{"formula": "α-quartz SiO2", "sg": "P3221", "xc": "GGA-PBE", "relative total energy (C2/c phase taken as zero) [meV/atom]": 6.30}